{"compound": "In4BiSb3", "space_group": "I4mm", "system": "at 1.5 GPa", "method": "HSE", "density of states within about 0.2 eV of the Fermi energy [states/eV per atom]": 0.203}
{"compound": "ScZnAlO4", "space_group": "Imma", "method": "GGA-PBEsol", "electron band mass [m0]": 0.36}
{"compound": "Au5Ge", "space_group": "C2/m", "method": "PET-OMat-S (machine-learned potential)", "E_form [eV per atom]": 0.0}
{"compound": "ordered InP0.5As0.5", "space_group": "P21/m", "method": "evGW0@r²SCAN", "computed minimum direct band gap [eV]": 0.701}
{"compound": "AlSc2Cu3O6", "space_group": "C2/m", "method": "r²SCAN", "excess enthalpy over a mechanical mixture of R-3m CuAlO2 and R-3m CuScO2 [meV per atom]": 32.29}
{"compound": "InCu4Fe", "space_group": "F-43m", "method": "r²SCAN", "remark": "not the ground state", "magnetization M [Bohr magnetons per atom]": 0.6}
{"compound": "Rh3Ca2As", "space_group": "R-3m", "system": "+1% (0001) biaxial strain, out-of-plane dimension fixed", "method": "GGA-PBEsol", "lowest optical phonon frequency at Γ (imaginary shown as negative) [cm^-1]": 92.81}
{"compound": "TaNbVN3", "space_group": "Amm2", "method": "r²SCAN", "E_form [eV per atom]": -1.3}
{"compound": "Mg6SO3Se2", "space_group": "P1", "system": "under biaxial strain of +2% in the (100) plane", "method": "SevenNet-0 (machine-learned potential)", "strain-induced change in total energy [meV per atom]": 5.497, "mean in-plane stress σ_∥ (positive = tensile) [GPa]": 2.402}
{"compound": "FeNi4", "space_group": "Immm", "system": "-1.5% biaxial strain in the (100) plane", "method": "r²SCAN", "remark": "without LO-TO splitting", "top zone-centre optical mode [cm^-1]": 293}
{"compound": "Sc3Sb", "space_group": "Pm-3n", "method": "r²SCAN", "calculated density [g/cm³]": 4.675, "⟨d_NN⟩ [angstrom]": 2.919, "cell length a [angstrom]": 5.670, "⟨d_NN⟩ (Sc site, 14-fold coordination) [angstrom]": 3.295}
{"compound": "Ba4SbI2Cl3", "space_group": "Cm", "method": "r²SCAN", "computed E_gap [eV]": 1.6}
{"compound": "Cd5Mg2Se7", "space_group": "R3m", "method": "GGA-PBEsol", "computed minimum direct band gap [eV]": 0.851}
{"compound": "Ga4AlP3As2", "space_group": "Imm2", "method": "GGA-PBEsol", "volume [Å3/atom]": 21}
{"compound": "PtV", "space_group": "P4/mmm", "system": "under biaxial strain of +1.5% in the (100) plane", "method": "r²SCAN", "computed E_gap [eV]": 0.0}
{"compound": "chalcopyrite ZnSnN2", "space_group": "I-42d", "system": "at 5 GPa", "method": "r²SCAN", "lowest optical phonon frequency at Γ (imaginary shown as negative) [cm^-1]": 140.4}